Simulation summary

[HSE06 ΔSCF] a-Al2O3/bixbyite In2O3(001), In atom (bonded to 5 O at 2.14 to 2.33 Å and 1 In at 2.88 Å; 3.9 Å from the defect's centre; 1.3 Å into the bixbyite In2O3 from the interface) at an O vacancy with 2 N in place of 2 O beside it (charge +4; 0.9 Å into the amorphous Al2O3 from the interface) in a stack (remark: atoms' shifts narrowly missed their lab check; one small model of the interface; includes a wider rearrangement of the stack; atoms move off their sites): In 3d chemical shift relative to the same atom in the absence of the defect = 1.29 eV
[r²SCAN ΔSCF] non-crystalline In–Ga–Zn oxide with [In]:[Ga]:[Zn] = 5:1:3, In atom (with a share of the trapped electrons; neighbours O at 2.16, 2.29, 2.31, 2.32 and 2.43 Å; nearest metal In at 2.92 Å; 1.91 Å from the defect) at an O vacancy holding one H (charge -1; as H on metal; the missing O was bonded to 4 In; nearest metals In at 1.8 Å, In at 1.9 Å, In at 2.1 Å, In at 2.8 Å and Ga at 3.7 Å) (remark: not checked against measurements; a learned potential made the glass; it may ionize in a larger cell; metals trap two of the electrons, and in HSE06 such forms are almost never as stable as charge +1; without the cell's charged background, about 0.2 eV higher per unit of positive charge): In 3d core-level binding energy shift relative to the In average in the defect-free film = -0.39 eV
[r²SCAN ΔSCF] non-crystalline In–Ga–Zn oxide with [In]:[Ga]:[Zn] = 1:3:2, metal with a share of the trapped electrons at an O vacancy holding one H (charge -1; with two electrons trapped on metals) (remark: not checked against measurements; a learned potential made the glass; without the cell's charged background, about 0.2 eV higher per unit of positive charge; some sites may ionize in a larger cell; some sites include a lasting rearrangement of the glass; most sites are probably less stable than at charge +1): In 3d XPS binding-energy shift from the element's average in the defect-free film (mean over 13 In-occupied sites) = -0.50 eV, lowest In 3d chemical shift from the mean indium binding energy in the defect-free film (13 sites where the atom is indium) = -1.00 eV, ΔBE(In 3d) relative to the In mean in the defect-free film (max of 13 In sites) = -0.18 eV, In 3d BE shift vs. the defect-free film's In mean (average of the 5 sites with 3 O as bonded neighbors) = -0.56 eV, In 3d BE shift vs. the defect-free film's In mean (average of the 8 sites with 4 O as bonded neighbors) = -0.46 eV, Zn 2p XPS binding-energy shift from the element's average in the defect-free film (mean over 11 Zn-occupied sites) = -0.14 eV
[LAK ΔSCF on r²SCAN geometries] amorphous In-Zn-O with In:Zn = 5:1, random atom, no defects introduced (remark: not checked against measurements; a learned potential made the glass): site-averaged In 3d CLS (14 sites, site BE minus mean In BE in the defect-free film) = -0.07 eV, lowest In 3d core-level shift among 14 sites, relative to the mean In 3d binding energy of the defect-free film = -0.45 eV, highest of 14 site-resolved indium 3d binding-energy shifts, with the indium mean in the defect-free film taken as zero = 0.33 eV, In 3d XPS BE shift variability between sites (1 SD, n = 14) = 0.24 eV, In 3d BE shift vs. the defect-free film's In mean (average of the 3 sites with 5 O as bonded neighbors) = 0.06 eV, In 3d BE shift vs. the defect-free film's In mean (average of the 11 sites with 6 O as bonded neighbors) = -0.10 eV